First-principles data

mercury nitride (HgN3) (P21/c, monoclinic), at 1 GPa
functional: r²SCAN+D3(BJ)
electron effective mass: 1.42 electron masses

InAlS3 (P63/mmc), +2% biaxial strain in the (10-10) plane, other dimensions held
functional: PBEsol
electron effective mass: 0.12 electron masses

SiC2N4 (Pn-3m, cubic)
functional: PBEsol
electron effective mass: 1.22 electron masses

Mg4WTe3O16 (C2, monoclinic), under biaxial strain of -1% in the (001) plane
functional: PBEsol
electron effective mass: 0.49 electron masses

barium strontium hafnium sulfide (BaSrHfS4) (Cmmm, orthorhombic), under biaxial strain of +0.5% in the (001) plane
functional: HSE06
remark: doubtful
electron effective mass: 0.27 electron masses

InGa7Se5S3 (P3m1, trigonal), under biaxial strain of -3% in the (0001) plane
functional: rev-vdW-DF2
remark: doubtful
electron effective mass: 0.53 electron masses

C6H6IP (P21/m, monoclinic), at 2 GPa
functional: r²SCAN+D3(BJ)-ATM
electron effective mass: 1.04 electron masses

cesium scandium sulfide (CsScS2) (P63/mmc, hexagonal)
functional: r2SCAN
electron effective mass: 0.58 electron masses

C16H24B2P2 (P-1, triclinic)
functional: HSE06+D3(BJ)
electron effective mass: 2.03 electron masses

alpha-UH2O4
functional: PBEsol+U+SOC
remark: doubtful
electron effective mass: 7.57 electron masses

Ag2InAsS4 (I-4, tetragonal)
functional: r2SCAN
remark: doubtful
electron effective mass: 0.56 electron masses

NaAlSiSe4 (I-4)
functional: vdW-DF2
electron effective mass: 0.30 electron masses

yttrium aluminum oxide (Y3AlO6) (R3, rhombohedral), at 3 GPa
functional: r2SCAN
electron effective mass: 0.66 electron masses

Mg2Zn6SeSTe6 (Cm), on the lattice of Cd2Zn6SeSTe6
functional: r2SCAN
electron effective mass: 0.14 electron masses

Mg2ZnBN3 (P63/mmc), -2.25% biaxial strain in the (0001) plane, other dimensions held
functional: PBEsol
electron effective mass: 0.23 electron masses

Ca2MnSbO6 (C2/m, monoclinic), +2.4% [001]/[010] shear strain
functional: r2SCAN
remark: not the ground state
electron effective mass: 1.22 electron masses